{"compound": "AgCd2InS4", "space_group": "I-42m", "system": "Cd vacancy", "method": "r2SCAN+rVV10 with HSE06 band edges", "remark": "further charges may be stable", "photoluminescence linewidth at 300 K for recombination of a conduction-band electron with the defect in charge state -1 [eV]": 0.29}
{"compound": "TiCrAl6", "space_group": "P4/mmm", "system": "(112) surface, ending in TiCrAl6 over TiCrAl6", "method": "r2SCAN", "scalar surface stress ½ Tr f (positive if tensile) [N/m]": 1.6}